When O-vacancy defect near the interface of an amorphous La2O3 film on amorphous SiO2 (1.6 Å from interface 1 on the amorphous SiO2 side) is calculated with HISS (remark: one site in one model; shallow levels aren't counted; the defect moves or rebonds away from this site), the stable charge with the Fermi level at the VBM of amorphous La2O3 is 2 e and the stable charge with the Fermi level at the CBM of amorphous La2O3 is 0.00 e.
When interstitial hydrogen near the interface between amorphous La2O3 and the underlying amorphous HfO2 (depth of 3.8 Å in amorphous HfO2 from interface 1, 1 O neighbor(s) in charge state +1, 2 Hf and 2 La neighbor(s) in charge state -1) is calculated with r²SCAN (remark: one site in one model; shallow levels aren't counted; its depth differs with its charge), the stable charge with the Fermi level at the VBM of amorphous La2O3 is 1 e and the stable charge with the Fermi level at the CBM of amorphous La2O3 is -1 e.